Ba2CuIrO6 in I4/m; r2SCAN; E(VB) − E(VB−1) in the spin channel of the valence-band maximum: 0.04 eV